Simulation summary

Au3Ru (space group P-6m2) / WC / net magnetic moment μ 0.26 μB per atom
CGa2Mn2Y (space group P4/mmm), under uniaxial strain of -3% in the [100] direction / OFR2 (remark: doubtful: the run may have ended in a false, metastable or unconverged electronic or spin state) / net magnetic moment μ 0.73 μB per atom
CuAu-I-type MnPt / DFT-LDA / net magnetic moment μ 0.00 μB per atom
AuPtRuV (space group Pmmm), ε_biax = -3% in the (100) plane / GGA-PBEsol / net magnetic moment μ 0.12 μB per atom